Computed values

near-interface interstitial H atom in the Al2O3-on-In0.5Ga0.5As(110) stack, 0.2 Å into the amorphous Al2O3 from interface 2, the lower (110) face of In0.5Ga0.5As against Al2O3, bonded to 1 As at charge +1, bonded to 1 Al + 1 Ga at charge -1
functional: TASK
remark: one site in one model; a metastable level in HSE06; includes a wider rearrangement of the stack; the H stays a proton, with its electrons on the stack's own atoms; the same calculation in HSE06 missed its lab check
thermodynamic charge-state transition energy (0/-1) from the valence band top of In0.5Ga0.5As: 0.06 eV